Simulation summary

| formula | symmetry | functional | result |
|---|---|---|---|
| CaMg4Ag intermetallic | Pmma, #51 | r2SCAN | mean Bader charge (Ca) 1.30 e; mean Bader charge (Mg) 0.63 e; mean Bader charge (Ag) -3.81 e |
| Cs2LiY(BH4)6 | Fm-3 | r2SCAN | mean Bader charge (Cs) 0.90 e; mean Bader charge (Li) 0.93 e; mean Bader charge (Y) 2.13 e; mean Bader charge (B) 1.81 e; mean Bader charge (H) -0.65 e |
| La6As2PTe3 | C2/m, #12 | r²SCAN+rVV10 | mean Bader charge (La) 1.59 e; mean Bader charge (As) -1.80 e; mean Bader charge (P) -1.90 e; mean Bader charge (Te) -1.35 e |
| ordered Ta0.4375Nb0.5625 | Pm-3m, #221 | r2SCAN | mean Bader charge (Ta) -0.12 e; mean Bader charge (Nb) 0.09 e |
| β-strontium aluminate | P63, #173 | r2SCAN | mean Bader charge (Sr) 1.66 e; mean Bader charge (Al) 2.56 e; mean Bader charge (O) -1.69 e |
| TiNiPdCu intermetallic | I-4m2, #119 | r2SCAN | mean Bader charge (Ti) 1.49 e; mean Bader charge (Ni) -0.39 e; mean Bader charge (Pd) -0.86 e; mean Bader charge (Cu) -0.24 e |
| BiCrS2 (bismuth chromium sulfide) | P21/m, #11 | r²SCAN+rVV10 | mean Bader charge (Bi) 0.49 e; mean Bader charge (Cr) 1.41 e; mean Bader charge (S) -0.95 e |
| Hf3Zr4P8 (hafnium zirconium phosphide) | C2/m, #12 | r2SCAN | mean Bader charge (Hf) 1.87 e; mean Bader charge (Zr) 1.80 e; mean Bader charge (P) -1.60 e |
| LaNi4Zn2 intermetallic | I4/mmm, #139 | r2SCAN | mean Bader charge (La) 1.34 e; mean Bader charge (Ni) -0.37 e; mean Bader charge (Zn) 0.06 e |
| perovskite YGaO3 | Pnma, #62 | r2SCAN | mean Bader charge (Y) 2.25 e; mean Bader charge (Ga) 1.99 e; mean Bader charge (O) -1.41 e |
| AsP | P3m1 | r²SCAN+rVV10 | mean Bader charge (As) 0.19 e; mean Bader charge (P) -0.19 e |
| NiPt3 intermetallic | Imm2, #44 | r2SCAN | mean Bader charge (Ni) 0.53 e; mean Bader charge (Pt) -0.18 e |